A gallium–nitrogen divacancy in GaN (net spin 1 μB at charge -1 and 0 μB at charge -2) was studied in HISS (remark: this method missed its lab check), where its charge-state transition level (-1/-2) referenced to the VBM equals 2.26 eV and its charge-state transition level (-1/-2) under the CBM equals 1.80 eV.

A Cl substitutional on As in InAs (charge +2, no free-carrier scattering, 1e20 defects/cm³) was studied in PBEsol (partly with r2SCAN force constants) + T-matrix and Boltzmann transport (remark: the same calculation in r2SCAN missed its lab check on dopants that give free carriers; the host's gap nearly or wholly closes in this functional), where its average phonon-defect scattering rate at 0.5 THz due to the mass difference only equals 0.0087 ns⁻¹, its average phonon-defect scattering rate at 1 THz due to the mass difference only equals 0.22 ns⁻¹, its average phonon-defect scattering rate at 1.5 THz due to the mass difference only equals 3.5 ns⁻¹ and its average phonon-defect scattering rate at 2 THz due to the mass difference only equals 3.4 ns⁻¹.

Within r2SCAN, the (43-74) twin boundary in TaN of WC structure type (remark: a lower structure may exist) is found to have a radius of the largest sphere that contains no nucleus of 2.11 Å.

A Ti substitutional on Si complexed with the C vacancy in 4H-SiC (on the hexagonal site of C and the quasi-cubic site of Si, net spin 1 μB at charge -1 and 0 μB at charge -2) was studied in r2SCAN (remark: this method missed its lab check), where its charge-state transition level (-1/-2) referenced to the VBM equals 2.10 eV and its charge-state transition level (-1/-2) under the CBM equals 0.51 eV.

Si2H6 adsorbed on TiN(111) terminated by a NH monolayer that continues the N sublattice (coverage 1.08 per nm², intact) was studied in rev-vdW-DF2 (remark: not checked against measurements; an idealized termination), where its adsorption energy (negative if bound) equals -0.29 eV.

a T-phase (P42/nmc) ZrO2 (112) film with 8 layers of metal ions and vacuum on both sides (indexed on a 3.6 × 3.6 × 5.2 Å cell, with 3 HCl taken up on each face per 37 Å² cell) was studied in r2SCAN on r2SCAN+rVV10 geometries (remark: not checked against measurements), where its parent-crystal ΔE vs. bulk monoclinic (P21/c) equals 79.8 meV per cation.

An O atom (bonded to 1 In and 2 Ga; 2.78 Å from the defect) at an O vacancy (charge +2; the missing O was bonded to 1 Ga and 2 Zn; nearest metals Zn at 2.2 Å, Zn at 2.4 Å, Ga at 2.5 Å, Ga at 2.7 Å and Ga at 2.7 Å) in a-InGaZnO4 (cooling rate 270 K/ps) was studied in r2SCAN (remark: such values missed their lab check; a learned potential made the glass; includes a lasting rearrangement of the glass), where its ¹⁷O quadrupolar coupling constant C_Q equals -2.61 MHz and its electric-field-gradient (EFG) asymmetry η equals 0.78.

Within optB88-vdW//rev-vdW-DF2, NO on O/Ir(111) at an O precoverage of 9.7 atoms/nm² (1.03 nm² cell) (remark: the same calculation in rev-vdW-DF2 missed its lab check on clean surfaces; the layer rearranges into a higher form than its reference, and a lower one may exist; the search may have missed a lower arrangement of the layer) is found to have an adsorption energy E_ads (negative = bound) of -1.40 eV and a shift in adsorption energy vs. the clean surface (positive if weaker) of 0.75 eV.

the bond-breaking step that turns adsorbed CH3NHCH2CH into adsorbed CH3NCH2CH plus hydrogen adatom on Ni/Si-terminated NiSi(111) was studied in harmonic transition-state theory on optB88-vdW//rev-vdW-DF2 (remark: the same calculation in rev-vdW-DF2 missed its lab check on barriers; the surface itself rearranges; the barrier may be far too high, as the path may not begin at the reactant's lowest pose), where its log10 of the forward rate constant in s⁻¹ at 200 °C equals 4.4, its log10 of the forward rate constant in s⁻¹ at 300 °C equals 5.9, its log10 of the forward rate constant in s⁻¹ at 400 °C equals 7.0 and its common logarithm of the rate constant of the back reaction in s⁻¹ per site, at 300 °C and unit coverages equals -0.4.

Sc3P (Pnma) (r2SCAN structure, axes c < a < b) was studied in r2SCAN + Boltzmann transport with a constant mean free path (remark: not checked against measurements), where its orbital contribution to the transverse MR ratio (3-axis avg., B·λ = 100 T·nm) equals 4.0 %, its orbital contribution to the transverse MR ratio (3-axis avg., B·λ = 1000 T·nm) equals 100 %, its orbital magnetoresistance with field parallel to current (average of three axes, B times mean free path = 100 T nm) equals 1.6 % and its orbital magnetoresistance with field parallel to current (average of three axes, B times mean free path = 1000 T nm) equals 19 %.

The reaction Ga* + 3 F* + 3 HNMe2(g) → Ga vacancy + Ga(NMe2)3(g) + 3 HF(g) at a top Ga atom (originally bonded to 3 F and 2 O) on fluorinated β-Ga2O3 (010) surface with an F coverage of 11.6 nm⁻² (1.37 nm² cell) was studied in r2SCAN+rVV10 (remark: this method missed its lab check on which materials etch; the surface is metastable, as it has a lower form), where its overall reaction energy per atom removed equals 6.48 eV.

the Zn + Re system (two neutral atoms in free space) (lowest electronic state found, spin-unrestricted) was studied in scalar-relativistic r2SCAN, where its difference between the numbers of majority- and minority-spin electrons at 1.4 Å equals 3, its difference between the numbers of majority- and minority-spin electrons at 1.5 Å equals 3, its difference between the numbers of majority- and minority-spin electrons at 1.6 Å equals 3, its difference between the numbers of majority- and minority-spin electrons at 1.8 Å equals 3, its difference between the numbers of majority- and minority-spin electrons at 2 Å equals 5 and its difference between the numbers of majority- and minority-spin electrons at 2.2 Å equals 5.

Within ωB97M-V//r2SCAN+rVV10, the reaction Mo(cht)(CO)3 → Mo(cht)(CO)2* + CO (Mo(cht)(CO)3 = tricarbonyl(cycloheptatriene)molybdenum) at a full inhibitor layer of acetylacetone (enol) (bound by Hacac + OH* → C5H7O2* + H2O; 3.6 per nm²), less one molecule per cell, on amorphous Al2O3 with 7.2 OH/nm² (1.11 nm² cell) (remark: not checked against measurements; one patch of a glass that a learned potential made; the slab has a lower form) is found to have a reaction energy before product desorption, relative to the separated reactants of 1.45 eV and an overall reaction energy, separated reactants to separated products of 1.33 eV.

Within r2SCAN+rVV10, ZB AlN containing 16.7% gadolinium (cation basis) (stress-free, one quasi-random Al40Gd8N48 cell) is found to have a cell volume per cation of 23.07 Å³.

Within rev-vdW-DF2//PBE0-D3(BJ), the gas-phase reaction RuI3 → RuI2 + I (remark: not checked against measurements; spin-orbit coupling is treated only roughly) is found to have an enthalpy of reaction at 298 K of 218.5 kJ mol⁻¹.

Within r2SCAN with semicore states, a Zn atom (bonded to 4 O at 1.91 to 2.06 Å) in amorphous 4:2:3 indium-gallium-zinc oxide (defect-free, quenched sample 2) (remark: such values missed their lab check; a learned potential made the glass) is found to have a ⁶⁷Zn quadrupolar coupling constant C_Q of 26.6 MHz.

the appearance of F⁺ from gaseous CF3NF2 under electron impact (co-products: NF2CF2 + 2 e⁻) (parent molecule: pentafluoromethylamine) was studied in CCSD(T)//ωB97X-D3(BJ), where its thermochemical threshold at 0 K equals 22.73 eV.

B2 BeRh ((001) top surface, current along [100], single crystal with fully diffuse surfaces) was studied in r2SCAN + a Boltzmann size-effect model (remark: not checked against measurements; its bulk resistivity comes from a calculation that missed its lab check), where its 295 K resistivity of a square nanowire, 5 nm × 5 nm cross-section equals 15.8 μΩ-cm, its 295 K resistivity of a square nanowire, 10 nm × 10 nm cross-section equals 10.9 μΩ-cm and its 295 K resistivity of a square nanowire, 20 nm × 20 nm cross-section equals 8.36 μΩ-cm.

Y-doped wurtzite GaN with Y on 8.33% of cation sites ((0001) film at +2% biaxial strain, one quasi-random Ga44Y4N48 cell) was studied in r2SCAN+rVV10 (remark: not checked against measurements), where its static k value perpendicular to the c-axis at fixed strain equals 10.76 and its ε_zz (static, z ∥ c) at constant strain equals 12.04.

Vacancy-assisted Mn migration in WC (P-6m2) (on W's site, paired with a vacancy of W) was studied in PBEsol on r2SCAN geometries (remark: not checked against measurements; activation energies built on it missed their lab check), where its migration energy in the (001) plane equals 3.97 eV, its upper bound on the barrier to 3D long-range migration, E_m equals 4.27 eV and its highest saddle-point energy for solute jumps, relative to the most stable solute–vacancy pair equals 3.18 eV.

monoclinic P21/c Hf0.5Zr0.5O2 with 6.25% cation-site Ga doping and 1.56% of O sites vacant for charge compensation (clamped to the polar phase's (111) plane at -2% biaxial strain, in its own lowest orientation, one quasi-random Hf15Zr15Ga2O63 cell) was studied in r2SCAN+rVV10 (remark: the monoclinic phase is strongly distorted), where its Ga effective coordination number equals 4.7, its mean bond length around Ga equals 1.948 Å, its Hf effective coordination number equals 6.3, its mean bond length around Hf equals 2.109 Å, its Zr effective coordination number equals 6.2 and its mean bond length around Zr equals 2.117 Å.

Within rev-vdW-DF2, an ordered monolayer of the thiol C12H26S (R-SH → RS* + ½ H2, R = dodecyl) on bare Cu(100) surface (5.26 molecules per nm², 2 per cell) (remark: this kind of calculation missed its lab check; without the metal adatoms that real thiolates bind; such tilts were far too large) is found to have an average inclination of the tails to the substrate normal of 28.5 degrees.

Within DD-RSH-CAM + a hydrogenic model with r2SCAN's band mass, a Ge substitutional on In in InN (remark: an unsure finite-size correction; this method missed its lab check) is found to have a charge-state transition level (+1/0) referenced to the VBM of 0.68 eV and a charge-state transition level (+1/0) under the CBM of 0.00 eV.

Within RPBE, a B substitutional on C complexed with the C vacancy in rock-salt TiC (in the lowest form on its migration path) (remark: a rival form or path lies close; not checked against measurements) is found to have an Ω_rel of 3.2 Å³.